First-principles data

protonolysis channel of the gas-phase MoBr4 + CH3CH(CH3)OH reaction leading to Mo(CH3CH(CH3)O)Br3 + HBr by transition-state theory with Eckart tunneling on PBE0-D3(BJ)//ωB97X-D3(BJ) (remark: the same calculation in ωB97M-V missed its lab check on rates) => log10 of the rate constant in cm³ molecule⁻¹ s⁻¹ (100 °C, high-pressure limit) -14.8, log10 of the rate constant in cm³ molecule⁻¹ s⁻¹ (200 °C, high-pressure limit) -14.8, log10 of the rate constant in cm³ molecule⁻¹ s⁻¹ (300 °C, high-pressure limit) -14.7, log10 of the rate constant in cm³ molecule⁻¹ s⁻¹ (400 °C, high-pressure limit) -14.7